Calculated properties

crystal; space group; theory; result
La3Cu7Zn2; R-3m; r²SCAN; "nearest-neighbour Cu–Zn distance 2.47 Å; distance between nearest copper atoms 2.55 Å; nearest-neighbour La–Cu distance 3.03 Å; nearest-neighbour La–Zn distance 3.14 Å"
Tl3TbBi2Se6; C2/m; r2SCAN+rVV10; mean atomic volume 29.3 Å³ per atom
La2MnRu2; Immm; r²SCAN; "nearest-neighbour Mn–Ru distance 2.59 Å; nearest-neighbour La–Ru distance 3.01 Å"
CuFeP2O7; P1; r2SCAN+U; total magnetic moment per atom 0.00 Bohr magnetons per atom